Calculated properties

* monoclinic HfO2 in P21/c, Ca on Hf's site next to a vacancy of O, on the O site with 3 Hf neighbours at a mean 2.08 Å, net spin 0 μB at charge +2 and 1 μB at charge +1, in a metastable form at charge +1: DD-r2SCAN (remark: one charge is never the lowest (negative U); the host also self-traps holes; such values missed their lab check) emission bandwidth at 0 K for hole capture by a center of charge +1 0.51 eV
* amorphous multicomponent oxide with In, Ga and Zn cations in a mole ratio of 4:1:1, O atom (bonded to 2 In, 1 Ga and 1 Zn; 3.94 Å from the defect) at interstitial H (charge +1; as a hydroxyl; nearest metals Zn at 2.4 Å, Ga at 2.5 Å, In at 2.6 Å, In at 2.8 Å and In at 2.9 Å): r2SCAN (remark: not checked against measurements; a learned potential made the glass; without the cell's charged background, about 0.2 eV higher per unit of positive charge; with the core hole its sign may differ) initial-state chemical shift of the O 1s binding energy from its mean in the defect-free film 0.09 eV, initial-state oxygen 1s core-electron binding energy minus that of the same atom without the defect 0.15 eV
* WC in #187, vacancy-assisted bismuth migration, replacing carbon, with a carbon-site vacancy as its partner: RPBE on r2SCAN geometries (remark: the same calculation in r2SCAN missed its lab check) diffusion activation energy at constant vacancy concentration 3.67 eV
* polar orthorhombic (Pca21) Hf0.5Zr0.5O2 with Sn on 6.25% of the cation sites, (001) film at -2% biaxial strain, one quasi-random Hf15Zr15Sn2O64 cell, uniform polarization reversal through the tetragonal structure: PBEsol (remark: the same calculation in r2SCAN+rVV10 missed its lab check; real films switch at far lower fields) E$_{c}$ (intrinsic, max. path slope, forward) 14.3 MV/cm, homogeneous-switching coercive field from the path's steepest slope, backward 15.0 MV/cm
* the reaction HCOOH* → HCOO* + H* on Ru(10-15) precovered with 1.8 (EtCp) per nm², 1.69 nm² cell: r2SCAN+rVV10//rev-vdW-DF2 (remark: the same calculation in rev-vdW-DF2 missed its lab check on clean surfaces' barriers; an adsorbed state may be short-lived) energy barrier for the surface reaction from the adsorbed initial state 0.56 eV
* Ta/N co-doped SrZrO$_{3}$ perovskite (1 Ta replacing Zr and 1 N replacing O per 8 f.u.), lowest-energy config. found, stress = 0, SG P1, pseudocubic a ≤ b ≤ c, single domain, 0 K, const. strain: PBEsol (remark: the same calculation in r2SCAN+rVV10 missed its lab check; the cell is polar, so this may be a frozen ferroelectric's response) lowest principal static k-value 37.2, middle eigenvalue of ε$_{static}$ 41.1, largest principal component of the total (electronic + ionic) static dielectric tensor 46.3
* adsorbed WO$_{2}$Cl$_{2}$ on the Si-terminated tetragonal-phase WSi$_{2}$(112) slab with a preadsorbed N(CH$_{3}$)$_{2}$ coverage of 4.0 nm⁻², slab cell with a surface area of 1.24 nm²: rev-vdW-DF2 (remark: this method missed its lab check on clean surfaces; the surface itself rearranges; the layer rearranges into a higher form than its reference, and a lower one may exist; it may split as it lands) ΔE$_{ads}$ relative to the clean surface (positive = weaker adsorption) 1.45 eV
* amorphous InGaZnO4 (cooled at 3 K/ps), Ga atom (bonded to 4 O at 1.82 to 1.86 Å) (the highest in coupling of 3 such), defect-free, quenched sample 6: LAK on r2SCAN geometries (remark: such values missed their lab check; a learned potential made the glass; the sign means little, as η is near 1) nuclear quadrupole coupling constant C_Q of ⁷¹Ga 7.1 MHz
* rhombohedral Bi$_{2}$Se$_{3}$ in #166, substitutional bromine impurity at the selenium site, Wyckoff position 6c, coordinated by 3 Bi at an average distance of 2.85 Å: DD-RSH-CAM (remark: a further charge may be stable; this method missed its lab check) highest stable charge state 1 e, minimum stable charge q$_{min}$ 0.00 e
* amorphous Ga-Zn-O with Ga:Zn = 1:5, O atom (bonded to 1 Ga and 2 Zn; to 1 Ga and 3 Zn without the defect; 3.04 Å from the defect) at interstitial H (charge +1; as a hydroxyl; nearest metals Zn at 2.5 Å, Zn at 2.6 Å, Zn at 2.6 Å, Zn at 2.7 Å and Zn at 2.7 Å): r2SCAN (remark: such values missed their lab check; a learned potential made the glass; includes a lasting rearrangement of the glass) C_Q (e²qQ/h) of ¹⁷O 4.72 MHz, quadrupole asymmetry parameter η 0.62
* CoSi$_{2}$ in #225, added Ag atom, kick-out configuration on an Co site: r2SCAN + defect scattering theory (remark: not checked against measurements; less reliable, as a host atom has left its site) dilute-limit defect resistivity per at.% 16.0 μΩ cm per at.%
* Mo_W in free-standing monolayer 2H-WSe$_{2}$ under 2% biaxial compressive strain: HSE06 (remark: a lower bound, as the guest's own compounds aren't counted; not checked against measurements) formation energy at q = 0 under tungsten-rich conditions with body-centered cubic molybdenum as the Mo source -0.39 eV, formation energy at q = 0 under selenium-rich conditions with body-centered cubic molybdenum as the Mo source -2.29 eV
* silicon at the Σ13 (510)[001] symmetric tilt boundary of face-centered cubic Cu, most open Cu substitutional site, solute coverage 1/0.98 nm⁻²: r2SCAN (remark: this method missed its lab check) solute segregation energy, referenced to a substitutional site in bulk Cu (negative values favour segregation) 0.25 eV
* cleavage of the In–N bond by aqueous HF$_{2}$⁻ in the InF$_{2}$(H$_{2}$O)-NHIn(OH)$_{2}$(H$_{2}$O) cluster model of InN, explicit solvation by 3 further H2O, 1 mol dm⁻³ etchant, mechanism in which the metal first coordinates the new ligand: ωB97M-V/C-PCM//B3LYP-D4 (remark: this method missed its lab check; includes the metal's uptake of water; the metal may hold too few waters; forms with a further bridge, which can be much lower, were left out) G$_{rel}$ of the reactant complex (RC) at 25 °C, with the infinitely separated reactants set to zero -89.3 kJ mol⁻¹, ΔG(TS1) vs. separated reactants (In-F forms, In-O breaks, 25 °C) -68.4 kJ mol⁻¹, Gibbs energy with respect to the infinitely separated reactants of the intermediate with the bond intact and a new group other than water coordinated to the metal at 25 °C -108.8 kJ mol⁻¹, ΔG(separated reactants → TS2) for In–N bond cleavage with transfer of hydrogen at 25 °C -38.5 kJ mol⁻¹, G$_{rel}$ of the product complex (25 °C, reference: infinitely separated reactants) -130.8 kJ mol⁻¹
* reaction of Si(OH)$_{2}$F-OH with the H$_{2}$PO$_{4}$⁻ ion in water that breaks the Si-O bond, associative pathway, 3 additional explicit waters, etchant concentration 1 mol/L: r2SCAN-D4/SMD//B3LYP-D4 (remark: this method missed its lab check) effective activation Gibbs energy at 25 °C (maximum rise above the lowest preceding minimum, reactants included) 32.6 kJ mol⁻¹, log10(k$_{Eyring}$/s⁻¹) per bond at 25 °C with 1 mol/L etchant 7.1
* CH$_{3}$C(CH$_{2}$)OH on Al/Ru-terminated RuAl(110): r2SCAN+rVV10//rev-vdW-DF2 (remark: the same calculation in rev-vdW-DF2 missed its lab check on binding energies; the slab's lower magnetic state isn't used) Gibbs free energy change on adsorption (harmonic) at 200 °C and 10 Pa -0.25 eV, Gibbs free energy change on adsorption (harmonic) at 300 °C and 10 Pa 0.04 eV, Gibbs free energy change on adsorption (harmonic) at 400 °C and 10 Pa 0.32 eV
* amorphous multicomponent oxide with In, Ga and Zn cations in a mole ratio of 1:1:2, Zn atom (neighbours O at 1.94, 2.01, 2.04 and 2.07 Å; nearest metal Zn at 2.89 Å; 5.28 Å from the defect) at an O vacancy (charge +1; the missing O was bonded to 2 Ga and 1 Zn; nearest metals Ga at 1.9 Å, Zn at 2.3 Å, Ga at 2.4 Å, Zn at 3.1 Å and Ga at 3.5 Å): HSE06 on r2SCAN geometries (remark: a learned potential made the glass; this form is never the stable one in HSE06) s-like net spin within the atom's PAW radius 0.005 electrons, p-projected spin density integrated over the atomic PAW sphere 0.004 electrons, d-projected spin population within the atomic PAW sphere 0.001 electrons
* a single Au adatom at an A step (with a square microfacet) of Pd(111): RPBE (remark: the slab's magnetism may be an artefact) adatom energy at the step bottom relative to the terrace -0.542 eV
* vacancy-compensated Ga-doped ZnO in the layered hexagonal phase, kept flat, with 4.17% Ga and 2.08% vacancies per cation site, fully relaxed, single Zn$_{45}$Ga$_{2}$O$_{48}$ SQS: PBEsol a 3.408 angstrom, lattice constant c 4.476 angstrom
* polar orthorhombic Hf$_{0.5}$Zr$_{0.5}$O$_{2}$(001) thin film (space group Pca2_1) with silicon-terminated CoSi$_{2}$(001) top and bottom electrodes shorted together, 8 cation planes thick, ordered alloy, fluorite-type CoSi2 strained to fit the film, abrupt single-domain model, polarization counted from cubic fluorite, with 1/2 O added for each outermost cation at its top interface, polarized away from the top interface: r2SCAN+rVV10 (remark: not checked against measurements; the electrode is strained by up to 5.1%) zero-field out-of-plane polarisation of the structure at the film centre, referenced to the cubic fluorite phase 45.5 μC/cm², dielectric displacement at the film centre 43.3 μC/cm², mid-film strain along the film normal, referenced to bulk with identical in-plane lattice constants 0.2 %
* La- and Nb-codoped o-HfO$_{2}$ (Pca2₁), La at 6.25% and Nb at 6.25% of the cation sublattice, Hf$_{28}$La$_{2}$Nb$_{2}$O$_{64}$ SQS (one configuration), (001) film strained biaxially by 0%, collective polarization reversal, anions crossing the cation planes, Pbcm-mediated: r2SCAN+rVV10 V/N$_{cation}$ at the transition state 33.12 Å³, calculated bandgap (at the transition state) 3.61 eV
* α-Al$_{2}$O$_{3}$, titanium interstitial, at the chemical-potential limit giving the lowest formation energy, Δμ(Ti) = -0.5 eV (elemental reference): r2SCAN with HSE06 band edges (remark: a lower state may be missing; not checked against measurements) defect formation energy at the valence band maximum (q = -1) 18.42 eV, defect formation energy at the valence band maximum (q = -2) 25.92 eV, defect formation energy at the valence band maximum (q = -3) 34.36 eV
* wurtzite AlN, substitutional strontium impurity at the aluminum site, charge +1, spin 1, about Cs symmetry, nucleus: N with 4 Al at 1.86 to 1.91 Å, 2.77 Å from the atom with the most spin, mean of 2 alike: HSE06 ¹⁴N Fermi contact hyperfine constant 2.19 MHz, dipolar hyperfine coupling T of ¹⁴N (A∥ = A$_{iso}$ + 2T) 1.66 MHz, ¹⁴N nuclear quadrupole coupling constant -0.08 MHz, local spin population from Voronoi analysis 0.057 electrons, spin-up minus spin-down s occupation in the atom's PAW sphere 0.003 electrons, p-projected spin magnetization within the atom's PAW sphere 0.043 electrons
* interstitial Cl atom beneath the θ-CuAl$_{2}$(001) surface with Al termination, most stable subsurface site at depths of 2.15 to 5 Å, 1.4 Cl per nm²: rev-vdW-DF2 (remark: metastable, as a structure with a displaced host atom lies lower) maximum host-atom displacement Δr$_{max}$ 0.87 angstrom, host strain energy E$_{strain}$ 1.73 eV
* the reaction NiCl2* → NiCl* + Cl* on Ni/Si-terminated NiSi(111) precovered with 2.6 H per nm², 1.16 nm² cell: harmonic transition-state theory on RPBE//rev-vdW-DF2 (remark: the layer rearranges into a higher form than its reference, and a lower one may exist) lg(k$_{rev}$/s⁻¹) at 300 °C, site-normalised, unit coverages 5.4, log10(s$_{r}$) at 300 °C, with s$_{r}$ the reactive sticking coefficient without blocking by the layer 0.0
* beta-Ga2O3 in C2/m, Hf on Ga's site next to Mg on Ga's site, in its lowest form at each charge: HSEsol (remark: the supercell may bias an open shell's anisotropy; not checked against measurements) lowest eigenvalue of the elastic dipole tensor in charge state +1, with the Fermi level at the VBM (positive for lattice expansion) 11.1 eV, elastic dipole P$_{mid}$ (intermediate eigenvalue, positive for outward expansion of the crystal), charge +1, E$_{F}$ = VBM 14.5 eV, P$_{max}$(q = +1, E$_{F}$ = E$_{VBM}$), largest eigenvalue of the elastic dipole tensor (positive = expansion) 15.9 eV
* OH-terminated 4H-SiC(0001) (one OH per surface Si atom), loss peak (mostly the O-H stretch of hydrogen-bonded OH bonded to Si) in the infrared difference spectrum (after less before, reacting groups only, field normal to the surface, 20 cm-1 line width) of the step O-H* + MoO2Cl2 → O-MoO2Cl* + HCl, 1.0 nm² per periodic cell: r2SCAN+rVV10 (remark: an idealized termination; the product may have lower forms) harmonic normal-mode frequency 3640 cm⁻¹
* SiClI(ads) → SiCl(ads) + I(ads) on Si-terminated Mo$_{5}$Si$_{3}$(110): RPBE//rev-vdW-DF2 (remark: not checked against measurements) energy change of the surface reaction, each species adsorbed on its own -0.53 eV
* Si_Hf defect near the orthorhombic Hf$_{0.5}$Zr$_{0.5}$O$_{2}$(100)/amorphous SiO$_{2}$ interface, 6.3 Å on the Hf$_{0.5}$Zr$_{0.5}$O$_{2}$ (orthorhombic) side of interface 1, site bonded to 7 oxygen atoms: HISS (remark: one site in one model; shallow levels aren't counted) favoured charge state with the Fermi level at the valence band edge of orthorhombic Hf$_{0.5}$Zr$_{0.5}$O$_{2}$ 2 e, stable charge state with the Fermi level at the CBM of orthorhombic Hf$_{0.5}$Zr$_{0.5}$O$_{2}$ -2 e
* amorphous TiSi$_{2}$O$_{6}$ with one added Mo atom, +1 charge state, Fermi level at the middle of the gap, averaged over supercells using the most stable site in each: r2SCAN+rVV10 on r2SCAN geometries (remark: not checked against measurements; a learned potential made the glass) dissolution energy relative to bulk Mo 1.36 eV, solution energy relative to an isolated Mo atom -4.62 eV
* Ti–N bond scission by HCl(aq) in the Ti(OH)$_{3}$-NH$_{2}$ cluster model of an oxidized Ti nitride surface, pathway with the new ligand coordinating to the metal first, 3 additional explicit waters, preformed etchant complex at 1 mol/L: LC-ωPBE-D3(BJ)/SMD//B3LYP-D4 (remark: this method missed its lab check; includes the metal's uptake of water; the metal may hold too few waters) ΔG$_{TS1}$ relative to the sum of the isolated reactants (Ti–Cl bond making, T = 25 °C) -26.1 kJ mol⁻¹, Gibbs energy with respect to the infinitely separated reactants of the intermediate with the bond intact and a new group other than water coordinated to the metal at 25 °C -44.3 kJ mol⁻¹, ΔG of TS2 vs. separated reactants (Ti–N cleavage, 25 °C) -6.0 kJ mol⁻¹
* Hf$_{0.5}$Zr$_{0.5}$O$_{2}$ + 6.25 at.% Eu (cation basis), orthorhombic Pbca, antipolar, with 1.56% of O sites empty to balance the dopant charge, fully relaxed, single Hf$_{15}$Zr$_{15}$Eu$_{2}$O$_{63}$ SQS: r2SCAN+rVV10 cell volume per cation 33.74 Å³